Computed values

PET-OMat-S (machine-learned potential) gives GaInSc₂N₄ in P3m1 (P3m1 chemical order, 20% hetero-pairs) a configurational energy relative to the ordered P3m1 structure containing 40% unlike pairs of -3.689 meV atom⁻¹. MACE-MPA-0 (machine-learned potential) predicts that ZnCdMg₂O₄ in P3m1 (P3m1 chemical order, 20% hetero-pairs) has a configurational energy relative to the ordered P3m1 structure containing 40% unlike pairs of 9.060 meV atom⁻¹. DFT (PBEsol) predicts that ZnMgHg₂S₄ in P3m1 (P3m1 chemical order, 30% hetero-pairs) has a configurational energy relative to the ordered P3m1 structure containing 40% unlike pairs of 0.320 meV atom⁻¹. DFT (PBEsol) gives Cd₄SSe₂Te in P3m1 (P3m1 chemical order, 30% hetero-pairs) a configurational energy relative to the ordered P3m1 structure containing 40% unlike pairs of 0.269 meV atom⁻¹. MACE-MPA-0 (machine-learned potential) gives AlY₂InN₄ in P3m1 (P3m1 chemical order, 20% hetero-pairs) a configurational energy relative to the ordered P3m1 structure containing 40% unlike pairs of 17.00 meV atom⁻¹. r2SCAN+D3(BJ) gives SnSSe in P3m1 (P3m1 chemical order, 20% hetero-pairs) a configurational energy relative to the ordered P3m1 structure containing 40% unlike pairs of -0.108 meV atom⁻¹. PET-OMat-S (machine-learned potential) gives AlGaIn₂N₄ in P3m1 (P3m1 chemical order, 20% hetero-pairs) a configurational energy relative to the ordered P3m1 structure containing 40% unlike pairs of 3.548 meV atom⁻¹.